DFT results

formula & symmetry & case & theory & remark & result \\
\hline
InSbSTe₂ & No. 8 & - & DFT-PBEsol & - & average DOS within approximately ±0.2 eV of the Fermi level 0.474 states/eV per atom \\
Sn₄SSeTe₂ & No. 65 & P = 2 GPa & PET-MAD-S 1.6 (machine-learned potential) & - & atomic volume 28 Å^3/atom \\
ZnSe & P42/mnm & +0.75% biaxial strain in the (100) plane & MACE-MPA-0 (machine-learned potential) & - & energy relative to the unstrained structure 0.444 meV per atom; mean in-plane stress (negative in compression) 0.421 GPa \\
calcium gadolinium selenide (CaGd₃Se₄) & No. 65 & - & DFT-PBEsol & not the ground state & crystal density 7.128 g/cm³; average nearest-neighbor distance 2.886 Å; unit cell dimension a 8.192 Å; lattice parameter b 11.56 Å; cell parameter along the c axis 4.073 Å; average Gd-site bond length (6 nearest neighbors) 2.890 Å \\